DFT results

Calculations on Si2GeC in P-4m2 with HSE06 hybrid DFT yield a DOS within ~0.4 eV of EF of 0.098 states/eV per atom.
With WC, we obtain for FeCN2 in R-3m (same cell size and shape as MnCN2) a DOS within ~0.4 eV of EF of 0.628 states/eV per atom and a largest local spin magnetic moment μ_spin of 3.515 μ_B.
Calculations on Zr6AlGa2N3 in C2/m with DFT (PBEsol) yield a DOS within ~0.4 eV of EF of 0.369 states/eV per atom.
With r2SCAN meta-GGA, we obtain for RuAl2 in Pnma a DOS within ~0.4 eV of EF of 0.361 states/eV per atom, a G_Hill of 95.18 GPa, a Hill Young's modulus EH of 242.6 GPa, a total energy with respect to the I4/mmm structure of 76.97 meV/atom, a VRH Poisson's ratio of 0.274 and a vL (polycrystal) of 7.025 km s⁻¹.
With HSE03, we obtain for MoAuSe4 in P2/m a DOS within ~0.4 eV of EF of 0.402 states/eV per atom.
Calculations on La6SnSiC2 in Fm-3m with r2SCAN meta-GGA yield a DOS within ~0.4 eV of EF of 0.507 states/eV per atom and a maximum zone-centre vibrational frequency of the computational cell of 399.4 cm-1.
With AM05, we obtain for Ag4Pb2S2Te3Se in P1 (same cell size and shape as Ag4Sn2S2Te3Se) a DOS within ~0.4 eV of EF of 0.569 states/eV per atom.
With DFT (PBEsol), we obtain for NiAg3 in C2/m a DOS within ~0.4 eV of EF of 0.696 states/eV per atom, a maximum zone-centre vibrational frequency of the computational cell of 237.6 cm-1 and a largest local spin magnetic moment μ_spin of 0.227 μ_B.
With DFT (PBEsol), we obtain for YAgZn in P-6m2 (same cell size and shape as YAgAl) a DOS within ~0.4 eV of EF of 0.746 states/eV per atom, a Drude ħω_p (rms average over x, y and z) of 5.008 eV, an intraband plasma frequency ωp (E ∥ ab) of 5.119 eV, an unscreened plasma frequency along c of 4.777 eV, a direction-averaged ρλ of 10.73 10⁻¹⁶ Ω m² and an ab-plane ρ × λ of 10.70 10⁻¹⁶ Ω m².
With HSE06 hybrid DFT, we obtain for LaNb2Ru3 in P4/mmm a DOS within ~0.4 eV of EF of 0.446 states/eV per atom.
With HSE06 hybrid DFT, we obtain for Ir4Pd2InGa5 in I4/mmm a DOS within ~0.4 eV of EF of 0.200 states/eV per atom and an E_mix (ref. Ir2PdGa3 and Ir2PdIn3, both P4/mmm) of 32.33 meV/atom.
With r2SCAN meta-GGA, we obtain for TiZn5 in P2/m a DOS within ~0.4 eV of EF of 0.434 states/eV per atom and a maximum zone-centre vibrational frequency of the computational cell of 273.6 cm-1.